First-principles data

the Au adatom on single-layer 1T-SnS$_{2}$ was studied in r2SCAN+rVV10 (remark: this method missed its lab check on barriers; may depend on the cell and k-mesh), where its surface migration energy by the hopping mechanism, easiest direction equals 0.633 eV.
An F atom (in C5HF6O2; bonded to C; F-C 1.34 Å; one of 3 alike) of reacted hexafluoroacetylacetone (enol) (split into C5HF6O2 (on Ga and N) and H (on N)) on clean GaN(10$\bar{1}$0) (coverage 1.01 per nm²) was studied in r2SCAN on r2SCAN+rVV10 geometries (remark: other products may be lower), where its F Bader charge (ground state) equals -0.68 e, its q$_{Bader}$(F) with the core hole (hole charge included) equals 0.05 e, its number of electrons gained by the adsorbate on core-hole formation from Bader analysis, which overestimates the charge transfer equals 0.17 and its max–min spread in initial-state F 1s chemical shifts among like atoms equals 0.21 eV.
Gold in an interstitial position ($\mathrm{Au_{i}}$) in ordered Hf$_{0.5}$Zr$_{0.5}$O$_{2}$ in P$\bar{1}$ (an ordered alloy) was studied in HSE06 (remark: a lower state may be missing; spin-orbit coupling matters here, and is left out; the carriers may be the host's own; less sure for a partly filled d or f shell; the host's gap may be too narrow; this method missed its lab check), where its (3+/1+) thermodynamic transition level above the valence band edge equals 2.18 eV, its (3+/1+) thermodynamic transition level below the conduction band edge equals 3.27 eV, its (1+/1-) thermodynamic transition level above the valence band edge equals 3.82 eV and its (1+/1-) thermodynamic transition level below the conduction band edge equals 1.63 eV.
An O atom (neighbours Zn at 1.95 Å (which has 4 O), Zn at 1.99 Å (4 O), In at 2.07 Å (5 O), In at 2.20 Å (6 O)) in amorphous multicomponent oxide with In, Ga and Zn cations in a mole ratio of 4:1:1 (defect-free, quenched sample 6, 1 eV broadening, energy scale calibrated to ZnO's measured peak) was studied in r2SCAN with half a core hole (remark: not checked against measurements; a learned potential made the glass), where its O K-edge XAS peak cross-section (1st of 2 peaks) equals 1.47 Mb and its O K-edge XANES peak height (absolute cross section, 2nd of 2 peaks) equals 0.89 Mb.
Within r2SCAN on HSE06 geometries, Ga on Si's site next to S on Si's site in diamond cubic Si in Fd-3m (charge 0, spin 1/2, about C3v symmetry, nucleus: Si with 4 Si at 2.36 Å, 5.88 Å from the atom with the most spin, mean of 3 alike) (remark: probably depends on the cell's size) is found to have a local spin population from Voronoi analysis of 0.005 electrons.
a (001)-oriented tetragonal BaTiO$_{3}$ film (P4mm) sandwiched between shorted oxygen-terminated RuO$_{2}$(110) electrodes (11 cation planes thick, ending in TiO2, rutile RuO2 strained to fit the film, abrupt single-domain model, polarity named as it started, planes counted from the interface that the polarization points away from) was studied in r2SCAN+rVV10 (remark: not checked against measurements; the film didn't stay uniform, so its phase and any polarization are only the starting ones), where its Fermi-level density of states of cation layer 1 equals 0.077 per eV per cation, its Fermi-level density of states of cation layer 2 equals 0.0016 per eV per cation, its Fermi-level density of states of cation layer 3 equals 0.0016 per eV per cation, its Fermi-level density of states of cation layer 4 equals 3.6e-05 per eV per cation, its Fermi-level density of states of cation layer 5 equals 0.00011 per eV per cation and its Fermi-level density of states of cation layer 6 equals 1.6e-06 per eV per cation.
The chlorine–chlorine complex ($\mathrm{Cl_{Se}}$–$\mathrm{Cl_{Se}}$) in 2H-WSe$_{2}$ (2H polytype, at the measured lattice, charge -1, C2v but nearly D3h symmetry, local vibrational mode: the only one, in a phonon gap) was studied in r2SCAN, where its KE(Cl)/KE(mode) for one of the defect's two Cl atoms equals 0.24, its proportion of the vibrational mode's kinetic energy carried by the other atom of the defect's Cl pair equals 0.23 and its tilt of the oscillation direction away from the c-axis for one of the two Cl atoms of the defect complex equals 85 degrees.
F at an interstitial site in amorphous In-Ga-Zn oxide (In:Ga:Zn = 2:2:1 at. ratio) (at a site where it rests at charge -1 as a fluoride ion, with F bonded to Zn at 2.00 Å, In at 2.23 Å, In at 2.30 Å, Fermi level at the conduction band minimum, against ½F2) was studied in r2SCAN (remark: a learned potential made the glass; not checked against measurements; one site in one model), where its E^f (q = -1) equals -3.82 eV.
The band of the C-O stretch of O bonded to C and Rh (one mode per cell) at the reacting site after the step CoCp(CO)2 → Co(C5H5)(CO)* + CO* on bare Rh(111) surface (1.0 nm² cell) was studied in r2SCAN+rVV10 (remark: not checked against measurements; the product may have lower forms), where its IR intensity per cell with the field normal to the surface equals 16 km/mol.
Within HSE06 on r2SCAN geometries, a Zn atom (bonded to 5 O at 1.92 to 2.17 Å) in a-InGaZnO$_{4}$ model prepared by cooling at 3 K/ps (defect-free, quenched sample 6) (remark: such values missed their lab check; a learned potential made the glass; the sign means little, as η is near 1) is found to have a QCC C_Q for Zn-67 of -14.6 MHz.
Within HISS, C at an interstitial site near the interface between (0001)-oriented 4H-SiC and its Al$_{2}$O$_{3}$ overlayer (0.6 Å into the amorphous Al2O3 from interface 2, the C face, (000-1), of 4H-SiC against Al2O3, bonded to 1 C + 1 O at charge +2, bonded to 1 Al + 1 C + 1 O at charge -4) (remark: one site in one model; includes a wider rearrangement of the stack; not converged with the cell's size; the same calculation in HSE06 missed its lab check) is found to have an E$_{t}$ − E$_{v}$ (0/-4), 4H-SiC of 2.29 eV.
Vacancy-mediated antimony diffusion in RuSi in Pm$\bar{3}$m (starting from Sb on Ru's site and a vacancy of Ru, whose lowest pair has Sb moved to Si's site) was studied in optB86b-vdW on r2SCAN geometries (remark: the same calculation in r2SCAN missed its lab check; may not be converged with the cell's size; an upper bound), where its Q at fixed vacancy concentration equals 2.39 eV.
Diffusion of interstitial chlorine in Ta$_{2}$AlC in P6$_{3}$/mmc (at the highest saddle for diffusion in three dimensions, Cl next to 3 Ta, host C displaced off the lattice sites) was studied in r2SCAN, where its ħω of Cl (softer of two modes perpendicular to the path, fixed host) equals 60 meV and its ħω of Cl (stiffer of two modes perpendicular to the path, fixed host) equals 60 meV.
Vacancy-mediated iron diffusion in Ta in Im$\bar{3}$m (on Ta's site, paired with a vacancy of Ta) was studied in PBEsol on r2SCAN geometries, where its Fe magnetic moment at the saddle point equals 1.72 μB.
near-interface Ge dangling bond (back bonds: 2 Ge, 1 O) in GeO$_{2}$ on Ge(001) (0.9 Å into the Ge from interface 1, total charge 0, reaction: among the atoms of Ge-Cl + H2O, a step that breaks Ge-Cl and O-H and forms Ge-O, Ge-Cl, Ge-O and O-H) was studied in HSE06 (remark: one path at one site in one model; a more direct path may be much lower; may include a change elsewhere in the stack; not checked against measurements), where its forward activation energy equals 0.73 eV and its reverse reaction barrier equals 0.84 eV.
layered hexagonal Al$_{0.67}$Sc$_{0.33}$N alloyed with Zn and Hf (4.17% and 4.17% of the cation sublattice, respectively), flat layers imposed (stress-free, one quasi-random Al28Sc16Hf2Zn2N48 cell) was studied in r2SCAN+rVV10, where its Al effective coordination number equals 4.5, its mean Al bond length equals 1.977 Å, its Sc effective coordination number equals 4.8, its mean Sc bond length equals 2.115 Å, its Hf effective coordination number equals 4.9 and its mean Hf bond length equals 2.090 Å.
The reaction Mg-O + NH3 → Mg-NH2 + H-O of one molecule with one Mg-O bond in amorphous MgSiO$_{3}$ network (at one 1.91 Å bond picked for a low transition state, with the attacked Mg bonded to 5 O, and the leaving O to 1 Si and 2 Mg at angles of 88° and 170° to the bond) was studied in r2SCAN+rVV10 (remark: a learned potential made the glass; other bonds change too; the attacked bond doesn't fully break), where its ΔE$_{ZPE}$ at the TS (vs. free gas + empty glass) equals 0.05 eV and its zero-point energy correction to the reaction energy (relative to the free gas and the empty glass) equals 0.09 eV.
Within r2SCAN, an O atom (bonded to 2 Ga and 1 Zn; 2.71 Å from the defect) at interstitial H (charge -1; as H on metal; nearest metals Ga at 1.5 Å, Ga at 2.6 Å, Ga at 2.8 Å, Ga at 3.1 Å and Zn at 3.1 Å) in amorphous GaZnO_x (Ga/Zn = 2/1) (remark: not checked against measurements; a learned potential made the glass; usually not the lowest form at this charge; includes a lasting rearrangement of the glass; without the cell's charged background, about 0.2 eV higher per unit of positive charge; with the core hole its sign may differ) is found to have an initial-state contribution to the O 1s binding energy shift from the average over O atoms in the defect-free film of -0.04 eV and an O 1s BE shift (initial state only, same atom, defective minus pristine) of -0.06 eV.
Within r2SCAN, the vacancy–silver complex ($\mathrm{V_{Te}}$–$\mathrm{Ag_{Cd}}$) in sphalerite-type CdTe (charge +1) is found to have a 3-atom average of the Te net atomic charge (Bader) at 3.4 Å from the defect center of -0.53 e, a 3-atom average of the Cd net atomic charge (Bader) at 4.4 Å from the defect center of 0.57 e, a 3-atom average of the Cd net atomic charge (Bader) at 4.8 Å from the defect center of 0.60 e, a 2-atom average of the Te net atomic charge (Bader) at 5.0 Å from the defect center of -0.58 e, a 3-atom average of the Cd net atomic charge (Bader) at 5.5 Å from the defect center of 0.60 e and a 3-atom average of the Te net atomic charge (Bader) at 6.2 Å from the defect center of -0.59 e.
a Si dangling bond (backed by two Si and one O) near the interface of SiO2 on Si0.75Ge0.25(001) strained to Si (0.7 Å into the Si0.75Ge0.25 from interface 2, total charge -1, reaction: Si-H → bare Si + H in a nearby bond) was studied in r2SCAN (remark: one path at one site in one model; more than one step, with one saddle converged; the same calculation in HSE06 missed its lab check), where its energy of the transition state relative to the neutral passivated site alone and an electron at the conduction edge of Si0.75Ge0.25 equals 3.06 eV.
Manganese in an interstitial position ($\mathrm{Mn_{i}}$) in zinc blende GaP in F$\bar{4}$3m was studied in HSE06 (remark: a lower state may be missing; this method missed its lab check on levels), where its ZPL energy for hole capture by the +1 charge state equals 1.26 eV, its E$_{rel}$ (h⁺ capture at q = +1) equals 0.20 eV, its average phonon energy for hole capture in charge state +1 equals 31 meV, its lower bound on the Huang–Rhys factor S for hole capture in charge state +1 equals 6.6, its crossing-point barrier for nonradiative multiphonon hole capture by the center in charge state +1 equals 1.37 eV and its luminescence band maximum for radiative capture of a hole by the defect with charge +1 equals 1.06 eV.
Within r2SCAN-D4/SMD//B3LYP-D4 with no outer waters, the aqueous conversion of [Co(C5H7NO4)(H2O)3] (octahedral, quartet, ligand bound by 1 amine N and 2 carboxyl O) to [Co(C5H7NO4)(H2O)4] (octahedral, quartet, ligand bound by 1 amine N and 1 carboxyl O) (balanced by liquid water; ligand, in any protonation state: L-glutamate) (remark: not checked against measurements) is found to have a standard free energy change ΔG° at 25 °C of 24.3 kJ/mol.
The etch step *RuCl + *Cl → RuCl2(g) (the Ru is an adatom, and takes Cl from the terrace) on (110) surface of RuAl with 6.0 terrace Cl per nm² (1.00 nm² cell) was studied in r2SCAN+rVV10 (remark: not checked against measurements; r2SCAN+rVV10's magnetism here may be an artefact), where its reaction energy to the adsorbed products, before desorption equals 0.20 eV.
Within HSE06, tungsten in an interstitial position ($\mathrm{W_{i}}$) in luzonite-type Ga$_{0.75}$Al$_{0.25}$As (an ordered alloy) (remark: a lower state may be missing; this method missed its lab check on levels) is found to have a free-to-bound emission linewidth at 300 K (hole capture in charge state 0) of 0.21 eV.